DFT results

## HfZrTiNiPd3As4 in Pm
r²SCAN results
Fermi-level DOS projected onto Hf 5d orbitals (per eV per Hf atom): 0.12
Fermi-level DOS projected onto Zr 4d orbitals (per eV per Zr atom): 0.14
Fermi-level DOS projected onto Ti 3d orbitals (per eV per Ti atom): 0.24
Fermi-level DOS projected onto Ni 3d orbitals (per eV per Ni atom): 0.10
Fermi-level DOS projected onto Pd 4d orbitals (per eV per Pd atom): 0.058
Fermi-level DOS projected onto As 4s orbitals (per eV per As atom): 0.003

## MgZrSn in #62
r²SCAN results
Fermi-level DOS projected onto Zr 4d orbitals (per eV per Zr atom): 0.86
Fermi-level DOS projected onto Sn 5s orbitals (per eV per Sn atom): 0.009
Fermi-level DOS projected onto Sn 5p orbitals (per eV per Sn atom): 0.14

## Sc2WNi9 in P4/mmm
r²SCAN results
Fermi-level DOS projected onto Sc 3d orbitals (per eV per Sc atom): 0.031
Fermi-level DOS projected onto W 5d orbitals (per eV per W atom): 1.36
Fermi-level DOS projected onto Ni 3d orbitals (per eV per Ni atom): 0.22

## LaNi2Si in #166
r²SCAN results
Fermi-level DOS projected onto La 5d orbitals (per eV per La atom): 0.68
Fermi-level DOS projected onto La 4f orbitals (per eV per La atom): 0.065
Fermi-level DOS projected onto Ni 3d orbitals (per eV per Ni atom): 0.44
Fermi-level DOS projected onto Si 3p orbitals (per eV per Si atom): 0.36